Crystal & Space group & System & Functional & Remark & Result & observed \\
\hline
trirutile Ta$_2$ZnO$_6$ & - & - & PET-OMat-S (machine-learned potential) & - & bulk modulus 182 GPa & - \\
TiMoCN & Cm & -3.6% biaxial strain in the (001) plane & DFT-PBEsol & - & longest distance from C to its first shell of neighbours 2.113 Å; strain normal to the (001) plane 2.085 % & - \\
hexagonal Gd$_2$O$_3$ & - & +0.5% isotropic strain within the (0001) plane & LDA (VWN) & - & net moment 2.80 μB per atom & - \\
ReO3-type AlF$_3$ & - & - & DFT-PBE & - & calculated smallest direct gap 8.512 eV & AlF3 (R-3c): band gap = 11.0 eV (approximate value) \\
Ti$_2$PbSrO$_6$ & P4/mmm & biaxially strained by +2.4% in the (001) plane, cell otherwise fixed & DFT-PBE & doubtful & hole mass (harmonic mean over directions) 1.756 m_e; energy relative to the unstrained cell 16.61 meV/atom & - \\
InZr$_2$N MAX phase & - & - & DFT-r2SCAN & - & energy of formation -1.25 eV per atom & - \\
Sn$_5$Ge$_3$O$_8$ & Cm & 1 GPa & GLLB-SC & - & mean electron mass 0.39 electron masses & - \\
SnSi$_7$ & P$\bar{4}$3m & uniaxially strained by +1.5% along [110], zero transverse strain & PBEsol+SOC & doubtful: the gap is so narrow that the bands may be crossed or inverted & calculated band gap 0.05 eV & - \\